{"formula": "purple plague", "sg": "No. 225", "case": "Br bound to the Au vacancy, Br in 8-fold Al coordination", "xc": "r2SCAN", "Br vibrational energy ħω (lowest of three modes, frozen host lattice) [meV]": 9, "ħω_2 of Br in the frozen host (ω1 ≤ ω2 ≤ ω3) [meV]": 9, "ħω_max of the three Br modes (fixed host) [meV]": 9}